DFT results

Compound & Case & Functional & Remark & Average DOS within approximately ±0.4 eV of the Fermi level [states/eV per atom] \\
\hline
B20 AlPd & vanadium dopant on a Pd site, x_V = 3.12% & DFT (LDA) & doubtful & 0.268 \\